## amorphous 4:2:3 indium-gallium-zinc oxide, In atom (bonded to 5 O and 1 H; to 5 O without the defect; 1.92 Å from the defect) at interstitial H (charge -1; as H on metal; nearest metals Zn at 1.6 Å, In at 1.9 Å, In at 2.4 Å, In at 3.1 Å and In at 3.2 Å)
HSE06 on r2SCAN geometries results
remark: such values missed their lab check, which had only other elements; a learned potential made the glass; usually not the lowest form at this charge; includes a lasting rearrangement of the glass
¹¹⁵In C_Q: -62 MHz